Within LAK on r2SCAN geometries, an O atom (bonded to 2 Ga and 1 Zn; 3.95 Å from the defect) at interstitial H (charge -1; as a hydroxyl; nearest metals Zn at 2.4 Å, Ga at 2.5 Å, In at 2.6 Å, In at 2.7 Å and Zn at 3.0 Å) in a-InGaZnO4 (cooling rate 3 K/ps) (remark: such values missed their lab check; a learned potential made the glass; it may ionize in a larger cell; metals trap two of the electrons, and in HSE06 such forms are almost never as stable as charge +1; includes a lasting rearrangement of the glass) is found to have a NQCC C_Q for ¹⁷O of 4.52 MHz.